Computed values

A Nb atom occupying a W lattice site (7-fold site) in MoW2O8 (Amm2) (1-in-6 replacement) was studied in r²SCAN (remark: doubtful), where its ΔE_sub equals -2.4 eV.
Within r2SCAN+SOC, a neutral Sc antisite on the Ru site in Sc3Ru2Ni (P4/mmm) (24-atom simulation cell, with respect to the elemental phases) is found to have a ΔE_f of 1.9 eV.
Within DFT-LDA, InSbS (Cm) is found to have a hole effective mass m_h* harmonically averaged over directions of 0.360 m0.
TiIrO4 (I4_1md) was studied in r²SCAN (remark: doubtful: the average over energy may be far from the value at the Fermi level itself, and can even change the other way), where its average DOS within approximately ±0.4 eV of the Fermi level equals 0.412 states/eV per atom.
Within r²SCAN, LaAuGaAl2 (Imm2) is found to have an average volume per atom of 21 A^3/atom.
Within PBEsol+DMFT, MgNbOsGa (F-43m) is found to have a maximum long-time d-shell magnetic moment in the paramagnetic phase of 0.046 μB and a largest instantaneous d-shell magnetic moment of 1.694 μB.
Within PET-OMat-S (machine-learned potential), a (001) slab of Co3Si (Cmcm) (film thickness 7.3 Å) is found to have a specific surface energy of 2.4 J m-2.
Within HSEsol, a (111) slab of USi3 (Pm-3m) (film thickness 11.5 Å) (remark: doubtful: it includes the strain energy of another functional's geometry) is found to have a specific surface energy of 1.7 J m-2.